Simulation summary

Sr3Ag2Al9 in #71
functional: DFT-r2SCAN
lightness in the CIE L*a*b* color space: 82
CIELAB a*: 1
CIELAB yellow-blue coordinate b*: -1
C* (CIELAB color): 1

Ta2W in #164
functional: DFT-r2SCAN
V/N: 17.2 Å³/atom

LiTlMnI4 in #82
functional: r2SCAN+U+rVV10
electron effective mass m*: 3.10 m_0

Li5AlCl8 in #65
functional: DFT-r2SCAN
Al-site V_zz: 0.36 ×10²¹ V/m²
(V_xx − V_yy)/V_zz at the Al site: 0.16
abs(C_Q) for Al: 1.29 MHz
highest-frequency Al NQR line: 0.384 MHz

NiRhRuO6 in P-31c
functional: r2SCAN+U
bulk modulus B_0: 152 GPa

CsRbNaBi in #186
functional: r2SCAN+rVV10
electron effective mass m*: 0.13 m_0

C40 vanadium digermanide
functional: DFT-r2SCAN
ρλ along the worst axis: 27.3 ×10⁻¹⁶ Ω m²
transport spin polarization: -46 %

SrY2TiN4 in #63
functional: DFT-r2SCAN
formation energy from the elements: -1.70 eV per atom